Compound  Space group  Case  Theory  Remark  Theoretical bandgap [eV]  lab value
Mg2GaAl3O8  R3m  -1.2% biaxial strain in the (10-10) plane  r²SCAN  -  4.45  -
rhombohedral ZnIrF₆  R-3  -  HSE  -  2.11  -
Pt2Au  Fd-3m  on the lattice of Pt2Cu  GGA-PBEsol  -  0.00  -
hexagonal Y₃FeIn₅  P-62m  -  WC  not the ground state  0.00  -
gamma′-trinickel aluminide  -  -1% biaxial strain parallel to (001)  HSE  -  0.00  unstrained Ni3Al (Cu3Au type, Pm-3m): band gap 0 eV (a metal, no gap)
α-gallium oxide  -  +2.4% biaxial strain parallel to (10-10)  AK13  -  3.43  unstrained Ga2O3 (α, corundum, R-3c): band gap 5.1 eV
Ba2BiCl  R-3m  -  GW (G0W0 from r2SCAN)  -  1.77  -
tetragonal MnCoZn₂  I4/mmm  -  HSE  -  0.00  -
monoclinic C₄H₇I₂NS₂  Cc  uniaxial strain ε = +2.4% along [010]  LDA  -  2.14  -
monoclinic Li₃AgI₄  Pc  -  HSE  -  4.14  -
monoclinic Mg₂MnWO₆  P2₁/c  -  HSE  -  1.54  -
NpRh2Ge2  I4/mmm  -  LDA (VWN)  -  0.00  -